Selenium incorporated on the oxygen sublattice (Se_{O}) in baddeleyite-type hafnia (O site with 3 Hf ligands, mean bond length 2.08 Å, net spin moment 1 μB when the charge is +3 and 0 μB when it is +2) was studied in HISS (remark: it has rearranged away from the named sites; one charge is never the lowest (negative U); the host also self-traps holes; such barriers missed their lab check, and real ones can be far lower), where its classical hole capture barrier at charge +2 from the configuration coordinate diagram equals 0.05 eV and its hole capture barrier from Marcus theory (initial charge state +2) equals 0.04 eV.